Calculated properties

Ta5Nb2 (I4/mmm), -4.5% biaxial strain in the (001) plane by r2SCAN => average volume per atom 17.4 Å³ per atom
YbCl2 (Pnnm) by HSE06 => Debye characteristic temperature from elastic data 183.8 K
YMnTiSn2 (I-4m2, tetragonal) by MACE-MPA-0 (machine-learned potential) => E_f -0.34 eV atom⁻¹
Cu2CoGeTe4 (I-42m, tetragonal) by r2SCAN (remark: not the ground state) => DOS within ~0.2 eV of E_F 0.215 states/eV per atom, spin polarisation in the vicinity of the Fermi level -18.97 %, highest spin moment of any atom 2.210 μB
Sr6AgPt (R-3) by v2-sregTM => calculated bandgap 0.00 eV
AgAlTe2 (Pmn21) by OFR2 (remark: doubtful: it includes the strain energy of another functional's geometry) => E − E(I-42d ordering) 76.89 meV atom⁻¹
Cu2SnSiP4 (I-4, tetragonal) by PET-OMAD-S (machine-learned potential) => bulk modulus B 89 GPa
Fe2AsI (R3m, rhombohedral), at 4.5 GPa by rev-vdW-DF2 => net magnetization 0.49 Bohr magnetons per atom